tetragonal Ir2NbTa (space group P4/mmm, tetragonal) by r2SCAN meta-GGA → magnetization M 0.00 μB per atom
orthorhombic Al2Cu2HoMg (space group C222_1, orthorhombic) by r2SCAN meta-GGA (remark: 4f moments left out) → magnetization M 0.00 μB per atom